| compound | symmetry | system | method | result |
|---|---|---|---|---|
| Hf3Au5 | P4/mmm | on the lattice of Ti3Au5 | DFT-LDA | density of states within about 0.2 eV of the Fermi level 0.511 states/eV per atom |
| GdPdSn | P6̄2m | - | DFT (r2SCAN) | bulk modulus 100 GPa |